Crystal, System, Functional, Remark, Segregation energy from the same sort of site in bulk NiAl (negative if bound) (most stable site) [eV]
Cu-substituted Σ5 (210)[001] STGB (Ni site) of CsCl-type NiAl, solute coverage 1.36 atoms/nm², r2SCAN, not checked against measurements, -0.31